Computed values

formula  system  method  remark  result
gas-phase reaction Si(CH3)2(N(CH3)2)2 + HOSiH2OSiH2OH → Si(CH3)2(N(CH3)2)(OSiH2OSiH2OH) + HN(CH3)2  path: proton relay through the neighboring OH; second reactant: a molecular model of a pair of neighbouring silanols; surface modeled: silica  ωB97M-V//ωB97X-D3(BJ)  not checked against measurements; the direct proton transfer may be lower; a far lower saddle may exist  activation enthalpy at 298 K (from separated reactants, singlet path) 62.0 kJ/mol
gas-phase reaction Ru(EtCp)Et(CO)2 + SiH4 → Ru(EtCp)H(CO)2 + SiH3Et  -  r2SCAN-D4//PBE0-D3(BJ)  not checked against measurements; oxidative addition wasn't searched  activation enthalpy at 298 K (one step, from separated reactants) 287.2 kJ/mol
gas-phase reaction MoOCl4 + cyclo[OSiH2OSiH2OSiH2OSiH2] → MoO(OSiH2OSiH2OSiH2OSiH2Cl)Cl3  second reactant: a molecular model of a siloxane ring of four Si; surface modeled: silica  r2SCAN-D4//ωB97X-D3(BJ)  not checked against measurements  activation enthalpy at 298 K (from separated reactants, singlet path) 62.4 kJ/mol
gas-phase reaction HfCp2Cl2 + SiH3OSiOSiH3 → Hf(SiCl(OSiH3)2)Cp2Cl  second reactant: a molecular model of a twofold Si, which is a silylene; surface modeled: silica  PW6B95-D3(BJ)//ωB97X-D3(BJ)  not checked against measurements  activation enthalpy at 298 K (from separated reactants, singlet path) -30.5 kJ/mol
the gas-phase oxidative addition Pt(CH3)2(cod) + H2O → PtH(CH3)2(cod)(OH)  cod: 1,5-cyclooctadiene  PBE0-D3(BJ)//ωB97X-D3(BJ)  the same calculation in ωB97M-V missed its lab check on activation energies  activation enthalpy at 298 K (from separated reactants, singlet path) 194.4 kJ/mol
gas-phase reaction Ti(OEt)4 → Ti(OH)(OEt)3 + C2H4  -  ωB97M-V//PBE0-D3(BJ)  not checked against measurements  activation enthalpy at 298 K (one step) 262.2 kJ/mol; Gibbs energy of activation at 298 K and 1 bar (one step) 263 kJ/mol; Gibbs energy of activation at 500 K and 1 bar (one step) 263 kJ/mol; Gibbs energy of activation at 700 K and 1 bar (one step) 263 kJ/mol
gas-phase reaction SiF3(NEtMe) → SiF3(NHMe) + C2H4  -  ωB97M-V//PBE0-D3(BJ)  not checked against measurements  activation enthalpy at 298 K (one step) 311.9 kJ/mol; Gibbs energy of activation at 298 K and 1 bar (one step) 311 kJ/mol; Gibbs energy of activation at 500 K and 1 bar (one step) 310 kJ/mol; Gibbs energy of activation at 700 K and 1 bar (one step) 309 kJ/mol
the gas-phase reaction SiCl(CH3)3 + cyclo[OSiH2OSiH2] → Si(CH3)3(OSiH2OSiH2Cl)  second reactant: a molecular model of a siloxane ring of two Si; surface modeled: silica  ωB97M-V//ωB97X-D3(BJ)  not checked against measurements  activation enthalpy at 298 K (from separated reactants, singlet path) 66.0 kJ/mol
gas-phase ligand-exchange reaction MoO₂Br₂ + SiH₂Cl₂ → MoH(O)₂Br + SiHBrCl₂  -  PW6B95-D3(BJ)//ωB97X-D3(BJ)  not checked against measurements  activation enthalpy at 298 K (from separated reactants, singlet path) 98.6 kJ/mol
gas-phase reaction Rh(OAc)3 + H2 → RhH(OAc)2 + AcOH  -  ωB97M-V//PBE0-D3(BJ)  not checked against measurements; oxidative addition wasn't searched  activation enthalpy at 298 K (one step, from separated reactants) 70.9 kJ/mol; Gibbs energy of activation at 298 K and 1 bar (one step, from separated reactants) 101 kJ/mol; Gibbs energy of activation at 500 K and 1 bar (one step, from separated reactants) 123 kJ/mol; Gibbs energy of activation at 700 K and 1 bar (one step, from separated reactants) 145 kJ/mol
the gas-phase reaction Si3H8 + H2O → SiH(SiH3)2(OH) + H2  -  ωB97M(2)//PBE0-D3(BJ)  not checked against measurements; the barrier from the reactants' complex may be much higher  activation enthalpy at 298 K (one step, from separated reactants) 154.8 kJ/mol
the gas-phase reaction Bi(OEt)3 + NH3 → Bi(NH2)(OEt)2 + EtOH  -  ωB97M-V//PBE0-D3(BJ)  not checked against measurements; the saddle lies below the separated products; the barrier from the reactants' complex may be much higher  activation enthalpy at 298 K (one step, from separated reactants) 34.7 kJ/mol; Gibbs energy of activation at 298 K and 1 bar (one step, from separated reactants) 83 kJ/mol; Gibbs energy of activation at 500 K and 1 bar (one step, from separated reactants) 117 kJ/mol; Gibbs energy of activation at 700 K and 1 bar (one step, from separated reactants) 150 kJ/mol
gas-phase protolysis MoCp(CO)2(NO) + HCl → MoCl(CO)2(NO) + CpH  -  ωB97M-V//ωB97X-D3(BJ)  this method missed its lab check on activation energies  activation enthalpy at 298 K (from separated reactants, singlet path) 112.4 kJ/mol
gas-phase silyl group transfer between TaI₅ and SiH₄ producing Ta(SiH₃)I₄ and HI  -  ωB97M-V//ωB97X-D3(BJ)  not checked against measurements  activation enthalpy at 298 K (from separated reactants, singlet path) 104.2 kJ/mol
homogeneous gas reaction GeH₄ + CH₃ → GeH₃ + CH₄ (abstraction route)  -  CCSD(T)//ωB97X-D3(BJ)  the same calculation in ωB97M-V missed its lab check on activation energies; its basis overbinds saddles with such heavy atoms, so the barrier is probably too low  activation enthalpy at 298 K (from separated reactants, doublet path) 24.0 kJ/mol
the gas-phase reaction BMe2(NEt2) → BHMe2 + EtN=CHMe  -  ωB97M-V//PBE0-D3(BJ)  not checked against measurements  activation enthalpy at 298 K (one step) 230.4 kJ/mol; Gibbs energy of activation at 298 K and 1 bar (one step) 232 kJ/mol; Gibbs energy of activation at 500 K and 1 bar (one step) 232 kJ/mol; Gibbs energy of activation at 700 K and 1 bar (one step) 231 kJ/mol
the gas-phase reaction AlH2Me → AlH + CH4  -  ωB97M-V//PBE0-D3(BJ)  not checked against measurements  activation enthalpy at 298 K (one step) 312.1 kJ/mol; Gibbs energy of activation at 298 K and 1 bar (one step) 309 kJ/mol; Gibbs energy of activation at 500 K and 1 bar (one step) 306 kJ/mol; Gibbs energy of activation at 700 K and 1 bar (one step) 304 kJ/mol
gas-phase ligand-exchange reaction AlF₃ + SiH₂Cl₂ → AlHF₂ + SiHCl₂F  -  CCSD(T)//ωB97X-D3(BJ)  not checked against measurements  activation enthalpy at 298 K (from separated reactants, singlet path) 36.2 kJ/mol
gas-phase reaction Ta(NtBu)(NEtMe)3 + NH3 → Ta(NtBu)(NH2)(NEtMe)2 + HNEtMe  -  PBE0-D3(BJ)  not checked against measurements; the barrier from the reactants' complex may be much higher  activation enthalpy at 298 K (one step, from separated reactants) 21.7 kJ/mol; activation entropy at 298 K and 1 bar (one step, from separated reactants) -171 J/(mol K)
gas-phase reaction SnMe3(NEt2) → SnMe3(NHEt) + C2H4  -  PBE0-D3(BJ)  not checked against measurements  activation enthalpy at 298 K (one step) 242.7 kJ/mol; activation entropy at 298 K and 1 bar (one step) 2 J/(mol K)
gas-phase reaction Rh(EtCp)(cod) → RhH(cod) + cyclo[C(CHCH3)CHCHCHCH]  cod: 1,5-cyclooctadiene  PBE0-D3(BJ)  the same calculation in ωB97M-V missed its lab check on main-group barriers  activation enthalpy at 298 K (one step) 322.6 kJ/mol; activation entropy at 298 K and 1 bar (one step) 5 J/(mol K)
the gas-phase reaction Y(OMe)3 + NH3 → Y(NH2)(OMe)2 + MeOH  -  r2SCAN-D4//ωB97M-V  not checked against measurements; the saddle lies below the separated products; the reactants first form a complex; the barrier from the reactants' complex may be much higher  activation enthalpy at 298 K (one step, from separated reactants) -32.5 kJ/mol
gas-phase reaction Pb(OMe)4 → PbH(OMe)3 + HCHO  -  CCSD(T)//PBE0-D3(BJ)  not checked against measurements  activation enthalpy at 298 K (one step) 190.2 kJ/mol
gas-phase conversion of MoCl₅ to Mo(NH₂NH)Cl₄ via protonolysis by N₂H₄ with release of HCl  -  ωB97M-V//ωB97X-D3(BJ)  this method missed its lab check on activation energies  activation enthalpy at 298 K (from separated reactants, doublet path) -36.2 kJ/mol